Calculations on Heusler ScCo2Sn (pressure: 20 GPa) with optB88-vdW+SOC yield a computed Eg of 0.00 eV.